crystal, symmetry, case, theory, result
ScTlGeBr6, P312, -, SevenNet-l3i5 (machine-learned potential), lowest optical-branch frequency at the BZ center (negative for an imaginary mode) 20.63 cm⁻¹
TaMo2S6, Cm, "2D sheet, 1L", r2SCAN+D3(BJ), density of electronic states g(E) within roughly 0.2 eV on either side of the Fermi level 0.280 states/eV per atom